## InAlS3 (R3c), (0001) in-plane biaxial strain of +1%
HSE06@PBE results
calculated VBM–CBM gap: 2.5 eV